Simulation summary

formula, symmetry, theory, result, lab value
CsAgF₂, R3̄m, GGA-PBEsol, Voigt–Reuss–Hill shear modulus 2.51 GPa; polycrystalline Young's modulus (Hill) 7.13 GPa; C11 15.63 GPa; C12 10.45 GPa; C13 16.69 GPa, -
Cu₂ZnCl₄, I4̄2m, MACE-MPA-0+D3(BJ) (machine-learned potential), Voigt–Reuss–Hill shear modulus 10.10 GPa; polycrystalline Young's modulus (Hill) 26.98 GPa; C11 33.50 GPa; C12 21.04 GPa; C13 25.61 GPa; C33 37.50 GPa, -
BaZrN2, P4/nmm, PET-OMAD-S (machine-learned potential), Voigt–Reuss–Hill shear modulus 24.53 GPa; polycrystalline Young's modulus (Hill) 68.20 GPa; C11 131.6 GPa; C12 126.2 GPa; C13 74.03 GPa; C33 132.5 GPa, -
Sc4SnN2S, P-6m2, PET-MAD-S 1.6 (machine-learned potential), Voigt–Reuss–Hill shear modulus 94.18 GPa; polycrystalline Young's modulus (Hill) 223.4 GPa; C11 238.0 GPa; C12 58.42 GPa; C13 53.77 GPa; C33 260.4 GPa, -
ordered TiW₀.₅Mo₀.₅C₂, P2/m, PET-MAD-S 1.6 (machine-learned potential), Voigt–Reuss–Hill shear modulus 150.4 GPa; polycrystalline Young's modulus (Hill) 378.6 GPa; ν_VRH 0.259; longitudinal wave velocity of the polycrystalline aggregate 7.327 km/s; polycrystalline transverse sound velocity 4.179 km/s; θ_D^el 637.4 K, -
HfMoN₂, Pnnm, PET-MAD-S 1.6 (machine-learned potential), Voigt–Reuss–Hill shear modulus 171.6 GPa; polycrystalline Young's modulus (Hill) 432.5 GPa; ν_VRH 0.260; longitudinal wave velocity of the polycrystalline aggregate 6.813 km/s; polycrystalline transverse sound velocity 3.878 km/s; θ_D^el 577.0 K, -
magnesia, Cmc2₁, r²SCAN, Voigt–Reuss–Hill shear modulus 48.01 GPa; polycrystalline Young's modulus (Hill) 127.6 GPa; frequency of the highest optical mode at Γ in the computed cell 562.0 cm⁻¹; ν_VRH 0.329; longitudinal wave velocity of the polycrystalline aggregate 8.122 km/s; polycrystalline transverse sound velocity 4.103 km/s, "MgO (Fm-3m): Young's modulus = 310 GPa (ceramic, 298 K), longitudinal speed of sound = 9.71 km/s (298 K); MgO (phase not stated): Poisson's ratio = 0.18 (zero pressure); MgO (rock salt, Fm-3m): shear modulus = 130 GPa (293 K), transverse speed of sound = 6.051 km/s (298 K, Hill average from single-crystal constants, ultrasonic pulse)"
ZnSc₂SeS₃, Cm, SevenNet-0 (machine-learned potential), Voigt–Reuss–Hill shear modulus 12.20 GPa; polycrystalline Young's modulus (Hill) 32.38 GPa; ν_VRH 0.328; longitudinal wave velocity of the polycrystalline aggregate 4.026 km/s; polycrystalline transverse sound velocity 2.039 km/s; θ_D^el 227.6 K, -
Li₂SnSTe₂, P3m1, PET-OMAD-S (machine-learned potential), Voigt–Reuss–Hill shear modulus 13.37 GPa; polycrystalline Young's modulus (Hill) 35.86 GPa; C11 56.02 GPa; C12 36.55 GPa; C13 24.51 GPa; C33 55.88 GPa, -
Li2SiSe3, Imm2, SevenNet-0 (machine-learned potential), Voigt–Reuss–Hill shear modulus 9.89 GPa; polycrystalline Young's modulus (Hill) 26.45 GPa; ν_VRH 0.337; longitudinal wave velocity of the polycrystalline aggregate 3.499 km/s; polycrystalline transverse sound velocity 1.735 km/s; θ_D^el 202.4 K, -
CsCdYF6, P312, GGA-PBEsol, Voigt–Reuss–Hill shear modulus 8.83 GPa; polycrystalline Young's modulus (Hill) 23.60 GPa; C11 51.16 GPa; C12 32.51 GPa; C13 15.31 GPa, -
CsRbCdZn₂O₄, Cm, MACE-MPA-0+D3(BJ) (machine-learned potential), Voigt–Reuss–Hill shear modulus 12.09 GPa; polycrystalline Young's modulus (Hill) 33.44 GPa; frequency of the highest optical mode at Γ in the computed cell 450.6 cm⁻¹; ν_VRH 0.383; longitudinal wave velocity of the polycrystalline aggregate 3.342 km/s; polycrystalline transverse sound velocity 1.454 km/s, -
YLu₃C₂F₄, Cm, PET-MAD-S 1.6 (machine-learned potential), Voigt–Reuss–Hill shear modulus 42.12 GPa; polycrystalline Young's modulus (Hill) 103.7 GPa; ν_VRH 0.231; longitudinal wave velocity of the polycrystalline aggregate 3.914 km/s; polycrystalline transverse sound velocity 2.315 km/s; θ_D^el 309.0 K, -
ScAuCo₄, F4̄3m, SevenNet-l3i5 (machine-learned potential), Voigt–Reuss–Hill shear modulus 46.46 GPa; polycrystalline Young's modulus (Hill) 125.3 GPa; C11 195.1 GPa; C12 109.8 GPa; C44 49.17 GPa; ν_VRH 0.349, -
Cs3RbS2, P-4m2, PET-MAD-S 1.6 (machine-learned potential), Voigt–Reuss–Hill shear modulus 6.21 GPa; polycrystalline Young's modulus (Hill) 16.43 GPa; C11 23.79 GPa; C12 13.94 GPa; C13 8.94 GPa; C33 28.39 GPa, -
BaCaAg2Te2F2, P4mm, PET-MAD-S 1.6 (machine-learned potential), Voigt–Reuss–Hill shear modulus 21.02 GPa; polycrystalline Young's modulus (Hill) 55.41 GPa; C11 91.32 GPa; C12 30.73 GPa; C13 39.56 GPa; C33 60.44 GPa, -
TaHf₂Mo₃Al₂, C2, SevenNet-l3i5 (machine-learned potential), Voigt–Reuss–Hill shear modulus 64.32 GPa; polycrystalline Young's modulus (Hill) 170.6 GPa; ν_VRH 0.326; longitudinal wave velocity of the polycrystalline aggregate 4.869 km/s; polycrystalline transverse sound velocity 2.472 km/s; θ_D^el 318.6 K, -
Rb₄Br₂IClF₄, Amm2, GGA-PBEsol, Voigt–Reuss–Hill shear modulus 7.29 GPa; polycrystalline Young's modulus (Hill) 19.43 GPa; ν_VRH 0.333; longitudinal wave velocity of the polycrystalline aggregate 2.755 km/s; polycrystalline transverse sound velocity 1.379 km/s, -
Mg4LaGa3, P4/mmm, PET-MAD-S 1.6 (machine-learned potential), Voigt–Reuss–Hill shear modulus 30.44 GPa; polycrystalline Young's modulus (Hill) 76.44 GPa; C11 87.62 GPa; C12 39.15 GPa; C13 32.12 GPa; C33 87.78 GPa, -
Sc₇Ti, P6̄m2, PET-OMAD-S (machine-learned potential), Voigt–Reuss–Hill shear modulus 30.98 GPa; polycrystalline Young's modulus (Hill) 77.63 GPa; frequency of the highest optical mode at Γ in the computed cell 219.3 cm⁻¹; mixing energy relative to Ti and Sc in the P63/mmc structure 41.15 meV/atom; ν_VRH 0.253; longitudinal wave velocity of the polycrystalline aggregate 5.297 km/s, -
Sn₄TiS₄Se₆, P3m1, PET-OMAD-S+D3(BJ) (machine-learned potential), Voigt–Reuss–Hill shear modulus 24.83 GPa; polycrystalline Young's modulus (Hill) 62.83 GPa; C11 119.1 GPa; C12 36.20 GPa; C13 23.50 GPa; C33 45.58 GPa, -
Mn₄ZnGa₃Ge₄, Amm2, MACE-MPA-0 (machine-learned potential), Voigt–Reuss–Hill shear modulus 49.54 GPa; polycrystalline Young's modulus (Hill) 125.5 GPa; frequency of the highest optical mode at Γ in the computed cell 215.8 cm⁻¹; mixing enthalpy with respect to I4/mmm MnGaGe and I4/mmm MnZnGe 3.765 meV/atom; ν_VRH 0.266; longitudinal wave velocity of the polycrystalline aggregate 4.630 km/s, -
Li₂Zn₃Al, R3̄m, PET-MAD-S 1.6 (machine-learned potential), Voigt–Reuss–Hill shear modulus 36.60 GPa; polycrystalline Young's modulus (Hill) 90.49 GPa; C11 108.4 GPa; C12 33.27 GPa; C13 26.19 GPa; C33 127.2 GPa, -
BeAg2GeO4, I-4, SevenNet-0 (machine-learned potential), Voigt–Reuss–Hill shear modulus 27.38 GPa; polycrystalline Young's modulus (Hill) 75.87 GPa; C11 161.4 GPa; C12 96.60 GPa; C13 93.40 GPa; C33 120.5 GPa, -
KRhO₂, P6₃/mmc, PET-OMAD-S (machine-learned potential), Voigt–Reuss–Hill shear modulus 73.55 GPa; polycrystalline Young's modulus (Hill) 184.9 GPa; C11 272.0 GPa; C12 96.40 GPa; C13 57.46 GPa; C33 197.4 GPa, -
zirconium germanate, I4₁/amd, PET-OMAD-S (machine-learned potential), Voigt–Reuss–Hill shear modulus 81.85 GPa; polycrystalline Young's modulus (Hill) 215.8 GPa; C11 343.8 GPa; C12 74.27 GPa; C13 137.7 GPa; C33 417.7 GPa, -
Cd3HgSeTe3, R3m, PET-OMAD-S (machine-learned potential), Voigt–Reuss–Hill shear modulus 13.65 GPa; polycrystalline Young's modulus (Hill) 36.95 GPa; C11 64.36 GPa; C12 32.55 GPa; C13 28.63 GPa; C33 69.97 GPa, -
Ag₃AlGa₂Se₆, P31m, GGA-PBEsol, Voigt–Reuss–Hill shear modulus 18.68 GPa; polycrystalline Young's modulus (Hill) 51.43 GPa; frequency of the highest optical mode at Γ in the computed cell 295.6 cm⁻¹; ν_VRH 0.377; longitudinal wave velocity of the polycrystalline aggregate 3.873 km/s; polycrystalline transverse sound velocity 1.722 km/s, -
HfZr₂Ga₃Al₆, Fmmm, MACE-MPA-0 (machine-learned potential), Voigt–Reuss–Hill shear modulus 79.07 GPa; polycrystalline Young's modulus (Hill) 188.0 GPa; frequency of the highest optical mode at Γ in the computed cell 291.9 cm⁻¹; mixing enthalpy with respect to I4/mmm HfGaAl₂ and I4/mmm ZrGaAl₂ -1.986 meV/atom; ν_VRH 0.189; longitudinal wave velocity of the polycrystalline aggregate 5.898 km/s, -
ZrTiMoN3, P312, PET-OMat-S (machine-learned potential), Voigt–Reuss–Hill shear modulus 143.3 GPa; polycrystalline Young's modulus (Hill) 364.2 GPa; C11 402.8 GPa; C12 141.7 GPa; C13 199.2 GPa; C33 540.2 GPa, -
ZnNi4AlP, P4/mmm, SevenNet-0 (machine-learned potential), Voigt–Reuss–Hill shear modulus 40.62 GPa; polycrystalline Young's modulus (Hill) 112.5 GPa; C11 203.6 GPa; C12 146.9 GPa; C13 134.7 GPa; C33 228.7 GPa, -
ordered Cd₀.₂₅Zn₀.₇₅Se₀.₂₅Te₀.₇₅, Amm2, GGA-PBEsol, Voigt–Reuss–Hill shear modulus 20.58 GPa; polycrystalline Young's modulus (Hill) 54.18 GPa; ν_VRH 0.317; longitudinal wave velocity of the polycrystalline aggregate 3.664 km/s; polycrystalline transverse sound velocity 1.898 km/s, -